Crystal; Theory; E_f [eV atom⁻¹]
anti-CdCl2-type Y2C; r2SCAN+rVV10; -0.42